DFT results

With harmonic transition-state theory on rev-vdW-DF2, we obtain for the reaction Rh(CH2CHCHCH2)(Cp)* + O* → Rh(CH2CHCHCH2)* + cyclo[CH(O)CHCHCHCH]* on Rh(211) precovered with 7.9 O per nm² (lateral cell area: 1.78 nm²) (remark: this method missed its lab check on clean surfaces' barriers; the layer rearranges into a higher form than its reference, and a lower one may exist; the surface itself rearranges; only an estimate, as no saddle converged; may be too fast, as any rise to the separated fragments isn't counted) a log10 of the forward rate coefficient in s⁻¹ per surface site at 200 °C, for unit coverages of the reactants of -31.5, a log10 of the forward rate coefficient in s⁻¹ per surface site at 300 °C, for unit coverages of the reactants of -23.7 and a log10 of the forward rate coefficient in s⁻¹ per surface site at 400 °C, for unit coverages of the reactants of -18.3.

Calculations on the dissociation of adsorbed AlH₃(N(CH₃)₃) into adsorbed AlH₃ and adsorbed N(CH₃)₃ on Ru(0001) with 13.8 Al nm⁻² preadsorbed (lateral cell area: 1.02 nm²) with harmonic transition-state theory on rev-vdW-DF2 (remark: this method missed its lab check on clean surfaces' barriers; an adsorbed state may be short-lived; the surface itself rearranges; no saddle, as the path falls straight to the products; may be too fast, as any rise to the separated fragments isn't counted) yield a log₁₀ of the forward rate constant kf (s⁻¹) at 200 °C of 10.9, a log₁₀ of the forward rate constant kf (s⁻¹) at 300 °C of 11.2 and a log₁₀ of the forward rate constant kf (s⁻¹) at 400 °C of 11.4.

Calculations on the reaction Ir(MeCp)(chd)* → Ir(chd)* + (MeCp)* on Ir(211) precovered with 7.7 NH per nm² (1.82 nm² cell, chd: 1,3-cyclohexadiene) with harmonic transition-state theory on r2SCAN+rVV10//rev-vdW-DF2 (remark: the same calculation in rev-vdW-DF2 missed its lab check on clean surfaces' barriers; an adsorbate's ring lies on the surface, and has nearly left its metal; the barrier may be far too high, as the path may not begin at the reactant's lowest pose; may be too fast, as any rise to the separated fragments isn't counted) yield a log₁₀ of the forward rate constant kf (s⁻¹) at 200 °C of 7.2, a log₁₀ of the forward rate constant kf (s⁻¹) at 300 °C of 8.2 and a log₁₀ of the forward rate constant kf (s⁻¹) at 400 °C of 8.9.